Formula, Space group, Method, Result
Cd3Ga2Cl8, "C2/m, #12", r²SCAN+rVV10, average volume per atom 27.3 Å3/atom
NaGaOSe, "Pmc21, #26", r²SCAN, electron effective mass along [100] 0.19 m₀; b-axis electron effective mass 0.32 m₀; electron effective mass m_e* along the c direction 0.34 m₀
pyrochlore yttrium hafnate, "Fd-3m, #227", r²SCAN shifted to the HSE06 gap, photon energy at which the direct absorption coefficient reaches 10 μm⁻¹ 6.50 eV; direct contribution to the absorption coefficient at 589 nm 0.00 per μm; ideal PCE at 0.5 μm absorber thickness (direct transitions only) 0.0 %
YFe12B6, "R-3m, #166", r²SCAN, N_4d(E_F) of Y in states/(eV·Y atom) 0.48; N_3d(E_F) of Fe in states/(eV·Fe atom) 0.68; N_2p(E_F) of B in states/(eV·B atom) 0.21
HgH2P4O12, "P21/c, #14", r²SCAN, average volume per atom 12.7 Å3/atom
MnC6O6N2H6S2F6, "P-1, #2", r²SCAN+U+rVV10, 3d-projected electron count per Mn site in the occupied bands 5.1; mean energy of the filled manganese 3d states measured from the valence band edge -1.86 eV; 2p-projected electron count per C site in the occupied bands 2.3; mean energy of the filled carbon 2p states measured from the valence band edge -5.62 eV; 2p-projected electron count per O site in the occupied bands 4.9; mean energy of the filled oxygen 2p states measured from the valence band edge -3.70 eV
La2ZnGe3, "Fmmm, #69", r²SCAN, 5d-projected electron count per La site in the occupied bands 2.3; DOS-weighted average of E − E_F over occupied La 5d states -2.25 eV; 4f-projected electron count per La site in the occupied bands 0.1; DOS-weighted average of E − E_F over occupied La 4f states -1.80 eV; 3d-projected electron count per Zn site in the occupied bands 9.9; DOS-weighted average of E − E_F over occupied Zn 3d states -8.00 eV
NbFeAl, "P-62m, #189", r²SCAN, N_4d(E_F) of Nb in states/(eV·Nb atom) 0.32; N_3d(E_F) of Fe in states/(eV·Fe atom) 0.48; N_3p(E_F) of Al in states/(eV·Al atom) 0.15